formula, case, theory, remark, ¹⁷O QCC (C_Q) [MHz], electric field gradient asymmetry parameter
low-density amorphous structure of InGaZnO4 at 5.24 grams per cubic centimetre, "O atom (bonded to 3 In and 1 Zn; 3.38 Å from the defect) at an O vacancy (charge 0; the missing O was bonded to 2 Ga and 1 Zn; nearest metals Ga at 1.5 Å, Ga at 1.6 Å, Zn at 1.9 Å, Zn at 3.1 Å and Ga at 3.7 Å)", r2SCAN, "such values missed their lab check; a learned potential made the glass; the sign means little, as η is near 1", 2.53, 0.96